Crystal & System & Functional & Remark & Dissociation energy at 0 K [eV] \\
\hline
gas-phase fragmentation of the AsOF$_{3}$⁻ anion to F⁻ and neutral AsOF$_{2}$ & - & ωB97M-V//ωB97X-D3(BJ) & not checked against measurements; unsure, as CCSD(T) disagrees & 3.08 \\
gas-phase dissociation SiMe2Cl⁺ → SiMe2⁺ + Cl & - & ωB97M-V//ωB97X-D3(BJ) & not checked against measurements & 4.87 \\
gas-phase dissociation Co(acac)⁺ → Co + acac⁺ (rearranged) & acac: acetylacetonato & ωB97M-V//ωB97X-D3(BJ) & not checked against measurements & 5.60 \\
the gas-phase dissociation (CF3)2CHOH⁺ → CF3CH(O)CF3⁺ (rearranged) + H & parent molecule: hexafluoroisopropanol & ωB97M-V//ωB97X-D3(BJ) & not checked against measurements & 1.39 \\
gas-phase dissociation MgCp⁺ → Mg⁺ + Cp & - & ωB97M-V//ωB97X-D3(BJ) & not checked against measurements & 2.97 \\
S⁺ loss from the rearranged gas-phase CrS$_{3}$⁺ ion to give CrS$_{2}$ & - & ωB97M-V//ωB97X-D3(BJ) & not checked against measurements; unsure, as CCSD(T) disagrees; spin-contaminated & 6.14 \\
gas-phase dissociation ZrCl4(NHMe2)⁻ → ZrCl3(NHMe2) + Cl⁻ & - & ωB97M-V//ωB97X-D3(BJ) & not checked against measurements & 2.45 \\
the gas-phase dissociation PGMEA⁻ (in loosely held pieces) → CH3OCH2CHCH3⁻ (as loosely held pieces) + OAc & parent molecule: 1-methoxy-2-propyl acetate & ωB97M-V//ωB97X-D3(BJ) & not checked against measurements; the ion is at best metastable & 2.57 \\
I⁺ loss from the rearranged gas-phase SiHBrI$_{2}$⁺ ion to give SiHBrI & - & ωB97M-V//ωB97X-D3(BJ) & not checked against measurements & 3.98 \\
gas-phase dissociation SiF3(OtBu)⁻ (in loosely held pieces) → SiF3⁻ + OtBu & - & ωB97M-V//ωB97X-D3(BJ) & not checked against measurements & 3.15 \\
the gas-phase dissociation GaH2(OtBu)⁻ → GaH2⁻ + OtBu & - & ωB97M-V//ωB97X-D3(BJ) & not checked against measurements & 3.08 \\
I loss from IrI(CO)₂⁺ to give Ir(CO)₂⁺ in the gas phase & - & ωB97M-V//ωB97X-D3(BJ) & not checked against measurements; a ground state's spin is unsure & 2.17 \\
the gas-phase dissociation Hf(iPr)Cl3⁺ → Hf(iPr)Cl2 + Cl⁺ & - & ωB97M-V//ωB97X-D3(BJ) & not checked against measurements & 9.90 \\
gas-phase dissociation ZnEt(SH)⁺ → ZnEt⁺ + SH & - & ωB97M-V//ωB97X-D3(BJ) & not checked against measurements & 1.61 \\
gas-phase dissociation SnMe(NMe2)⁺ → SnMe + NMe2⁺ & - & ωB97M-V//ωB97X-D3(BJ) & not checked against measurements; a ground state's spin is unsure; the ion is taken intact, though it has a lower isomer & 3.99 \\
the gas-phase dissociation PhOMe⁻ (in loosely held pieces) → Ph + OCH3⁻ & parent molecule: anisole & ωB97M-V//ωB97X-D3(BJ) & not checked against measurements; the ion is at best metastable & 2.41 \\
the gas-phase dissociation SiCl3(SH)⁻ → SiCl2(SH) + Cl⁻ & - & ωB97M-V//ωB97X-D3(BJ) & not checked against measurements & 1.73 \\
reaction SiF$_{2}$(OH)$_{2}$⁺(g) → SiF(OH)$_{2}$(g) + F⁺(g) & - & ωB97M-V//ωB97X-D3(BJ) & not checked against measurements & 12.53 \\
the gas-phase dissociation n-C4F9⁻ → n-C3F7 + CF2⁻ & parent molecule: nonafluorobutyl radical & ωB97M-V//ωB97X-D3(BJ) & not checked against measurements & 4.15 \\
IrO(OH)$_{2}$⁻(g) → IrO(OH)⁻(g) + OH(g) & - & ωB97M-V//ωB97X-D3(BJ) & not checked against measurements; a ground state's spin is unsure & 2.84 \\
S(O)H⁺ → SH⁺ + O (gas phase) & - & ωB97M-V//ωB97X-D3(BJ) & not checked against measurements & 4.64 \\
gas-phase dissociation BMe2(OiPr)⁺ → BMe2⁺ + OiPr & - & ωB97M-V//ωB97X-D3(BJ) & not checked against measurements & 2.44 \\
gas-phase dissociation Mn(MeCp)(CO)3⁺ → Mn(CO)3⁺ + MeCp & - & ωB97M-V//ωB97X-D3(BJ) & not checked against measurements; the double hybrid and the other functionals disagree & 3.63 \\
unimolecular decomposition Hf(CF$_{3}$)Cl$_{3}$⁻ → Cl + Hf(CF$_{3}$)Cl$_{2}$⁻ in vacuum & - & ωB97M-V//ωB97X-D3(BJ) & not checked against measurements; spin-contaminated & 5.37 \\
gas-phase dissociation TaEt⁺ (rearranged) → Ta⁺ + C2H5 & - & ωB97M-V//ωB97X-D3(BJ) & not checked against measurements; an atom's spin-orbit lowering may be too small & 3.26 \\
the gas-phase dissociation AlH(AsH3)⁻ (rearranged) → Al(AsH3) + H⁻ & - & ωB97M-V//ωB97X-D3(BJ) & not checked against measurements & 4.35 \\
the gas-phase dissociation ZrF4(PMe3)⁺ → ZrF3(PMe3) + F⁺ & - & ωB97M-V//ωB97X-D3(BJ) & not checked against measurements & 15.67 \\
the gas-phase dissociation [(LiF)2]⁺ → LiF⁺ + LiF & - & ωB97M-V//ωB97X-D3(BJ) & not checked against measurements; unsure, as CCSD(T) disagrees & 3.17 \\
gas-phase dissociation HfPh(OMe)3⁻ → HfPh(OMe)2⁻ + OCH3 & - & ωB97M-V//ωB97X-D3(BJ) & not checked against measurements; the ion is at best metastable & 4.44 \\
RuCl₃⁻(g) → RuCl₂⁻(g) + Cl(g) & - & ωB97M-V//ωB97X-D3(BJ) & not checked against measurements & 3.42 \\
dissociation of rearranged SOI$_{2}$⁺ into SI$_{2}$⁺ and O in the gas phase & - & ωB97M-V//ωB97X-D3(BJ) & not checked against measurements & 3.18 \\
gas-phase unimolecular decomposition of the SiCl(NCO) cation to the SiCl cation and neutral NCO & - & ωB97M-V//ωB97X-D3(BJ) & not checked against measurements & 2.53 \\